Computed values

A F–Al defect pair (F_O–Al_Hf) in monoclinic HfO2 (charge +1, spin 1/2, on the O site with 3 Hf at a mean 2.08 Å, about C1 symmetry, nucleus: Hf with 6 O at 2.02 to 2.23 Å and 1 F at 2.21 Å, 2.19 Å from the atom with the most spin) was studied in r²SCAN on HSE06 geometries (remark: a lower, rearranged state exists; the isotropic part lacks core polarization), where its ¹⁷⁷Hf Fermi contact hyperfine interaction equals -13.1 MHz and its ¹⁷⁷Hf dipolar HFC A_dip (A∥ = A_iso + 2A_dip) equals 0.88 MHz.